| formula | system | theory | remark | result |
|---|---|---|---|---|
| cubic diamond (carbon) | B at an interstitial site, net magnetization 1 μB (q = 0), 0 μB (q = -1) | HSE | the same atoms are lower as another defect; may be a broken-symmetry spin state; it has rearranged away from the named sites; such energies were too low in their lab check | vertical emission energy if radiative (electron capture at charge 0) 1.77 eV; vertical photoionization energy (electron release from charge -1) 2.60 eV; vertical emission energy if radiative (hole capture at charge -1) 2.69 eV; vertical photoionization energy (hole release from charge 0) 3.52 eV |
| 4H-carborundum | vacancy–B complex (V_Si–B_C), at the h site of C and the k site of Si, spin moment 1 μB in charge state -2 and 0 μB in charge state -3 | HISS | the same atoms are lower as another defect; such values missed their lab check | vertical emission energy if radiative (electron capture at charge -2) 0.25 eV; vertical photoionization energy (electron release from charge -3) 1.08 eV; vertical emission energy if radiative (hole capture at charge -3) 2.60 eV; vertical photoionization energy (hole release from charge -2) 3.43 eV |